1. Si, interstitial Li atom, charge +1, defect conc. 1E20 cm-3, w/o free-carrier scattering: PBEsol (partly with r²SCAN force constants) + T-matrix and Boltzmann transport (remark: the same calculation in r2SCAN missed its lab check on dopants that give free carriers) average inverse relaxation time for phonon-defect scattering at 1 THz 0.012 ns⁻¹, average inverse relaxation time for phonon-defect scattering at 1.5 THz 0.067 ns⁻¹, average inverse relaxation time for phonon-defect scattering at 2 THz 0.26 ns⁻¹, average inverse relaxation time for phonon-defect scattering at 3 THz 5.0 ns⁻¹, average inverse relaxation time for phonon-defect scattering at 4 THz 29 ns⁻¹, average inverse relaxation time for phonon-defect scattering at 6 THz 59 ns⁻¹
2. amorphous Al2O3 surface with an OH density of 7.2 nm⁻², reaction [C4H10O3Si]H* + MoCl5 → [C4H10O3Si]MoCl4* + HCl at a full inhibitor layer of butyltrihydroxysilane (bound by Si(nBu)(OH)3 + OH* → SiC4H11O3* + H2O; 3.6 per nm²), less one molecule per cell,, 1.11 nm² supercell, gas pressure 10 Pa: transition-state theory on optB88-vdW//r²SCAN+rVV10 (remark: not checked against measurements; one patch of a glass that a learned potential made; the reference layer relaxed to a lower form; the slab has a lower form; with estimated vibrations) lg(r_net / s⁻¹) per site, competing pathways excluded, T = 250 °C 4.0, lg(r_net / s⁻¹) per site, competing pathways excluded, T = 400 °C 3.8, lg(r_net / s⁻¹) per site, competing pathways excluded, T = 550 °C 3.3
3. gaseous trifluoromethane (CHF3), C atom (bonded to H and 3 F), isolated molecule: r²SCAN on r²SCAN+rVV10 geometries C Bader charge (ground state) 1.84 e, final-state partial charge on C from Bader analysis, including the charge of the core hole 0.92 e
4. amorphous InGaZnO4 of low density (5.53 g/cm³), In atom (bonded to 5 O; 2.58 Å from the defect) at interstitial H (charge +1; as a hydroxyl; nearest metals In at 2.6 Å, In at 2.6 Å, In at 2.7 Å, Ga at 2.8 Å and Ga at 2.8 Å): LAK on r²SCAN geometries (remark: such values missed their lab check, which had only other elements; a learned potential made the glass; includes a lasting rearrangement of the glass) ¹¹⁵In NQCC (C_Q) 318 MHz